Calculated properties

Sr2MgGa7 in P-4m2 / DFT (r2SCAN) / shortest Ga–Ga bond length 2.52 Å / shortest Mg–Ga bond length 2.70 Å / shortest Sr–Ga bond length 3.34 Å
Y5Se in Cm / DFT (r2SCAN) / volume magnetization μ0M 0.094 T / degree of spin polarisation at the Fermi energy -20 %
NaAgCdF4 in Imma / DFT (r2SCAN) / 4d orbital population per Ag atom (occupied states) 9.9 / centre of gravity of the occupied Ag 4d states with respect to the top of the valence band -0.59 eV / 4d orbital population per Cd atom (occupied states) 9.9 / centre of gravity of the occupied Cd 4d states with respect to the top of the valence band -6.40 eV / 2p orbital population per F atom (occupied states) 5.8 / centre of gravity of the occupied F 2p states with respect to the top of the valence band -3.24 eV
NbMnNi2 in P4/mmm / DFT (r2SCAN) / bare Drude plasma energy 4.13 eV / minimum principal-axis bare plasma energy ħω_p,min 3.89 eV / lowest plasmon energy 8.87 eV / fraction of incident sunlight absorbed by an opaque specimen 40 % / T_vis of a 10 nm film 12 % / energy width ΔE of the hyperbolic window 0.00 eV